Task: estimate the DFT code (r2SCAN) result for Ge, doped with 10^20.18 cm⁻³ Ga, grown at 600 °C (remark: in holes, at the solubility limit).
Answer: base-10 logarithm of the doping limit per cm³ 20.75

Task: estimate the r2SCAN+rVV10 result for Pd2LaGe [Pnma].
Answer: net magnetization 0.00 μB per atom

Q: What does PET-MAD, on a structure that it relaxed and DFT didn't give for the (011) face of orthorhombic platinum silicide?
A: The MLIP adsorption energy E_ads of O at the MLIP-relaxed geometry is -0.33 eV, the adsorption energy E_ads of CO (structure optimized and energy computed with a machine-learning interatomic potential) is -0.59 eV and the ΔE_ads(O) − ΔE_ads(CO) (MLIP energies, MLIP-relaxed geometry) is 0.26 eV.

Task: estimate the r2SCAN+rVV10 result for Na3YCl6 (sodium yttrium chloride) [P-31c].
Answer: net magnetization 0.00 μB per atom

Q: What does HSE06 give for Pb8O13As2 [C2/m]?
A: The calculated VBM–CBM gap is 3.14 eV.

Q: What does r2SCAN+rVV10 give for TlBiO2 [P2/c]?
A: The ΔE vs. competing phases is 25 meV atom⁻¹.

Q: What does RPBE give for the (0001) face of Cu2Tb2Te [P-6m2]?
A: The RPBE activation energy for NH3* dissociation is 1.26 eV, the dissociative adsorption barrier of gas-phase NH3 (RPBE) is 0.46 eV, the RPBE energy of NH3 fragments coadsorbed on neighboring sites is -1.04 eV, the NH3 dissociation TS energy (RPBE) is 0.46 eV and the DFT-RPBE adsorption energy Ead of molecularly adsorbed NH3 is -0.80 eV.

Q: What does VASP (PBEsol with hybrid band edges) give for WSe2 (dopant: Nb, doping density: 10^20.6/cm³, growth: 1100 °C at anion share 0.6)?
A: The log₁₀ of the valence-band hole concentration in cm⁻³ is 20.60, the acceptor transition level relative to the VBM is 0.139 eV, the log10 concentration at the solubility limit (at./cm³) is 20.86 and the chemical potential excess over saturation is -0.171 eV.

Task: estimate the r2SCAN+rVV10 result for Th2H3N3 [Cm].
Answer: ρ_calc 8.49 g/cm3 and cohesion energy 5.38 eV atom⁻¹

Q: What does r2SCAN give for the (21-30) face of Ti2Hf [P6/mmm]?
A: The vacuum work function is 3.99 eV.

Task: estimate the r2SCAN result for the (111) face of Ga2NiBa [Cmcm] (spin-unpolarized).
Answer: surface energy 0.84 J/m^2

Q: What does PBE give for the oxygen-bridged dimer HO–Si–O–Si(NH)–F at an applied strain of −1%?
A: The strain and steric energy is 0.60 eV per dimer and the IE is 4.86 eV.